Simulation summary

formula; functional; result
Bi2Te2S on PtSe2; HSE06 with r2SCAN's spin-orbit shift; calculated lower sheet's gap 1.74 eV
GaS on PtTeS; HSE06 with r2SCAN's spin-orbit shift; "calculated lower sheet's gap 1.23 eV; calculated upper sheet's gap 3.30 eV"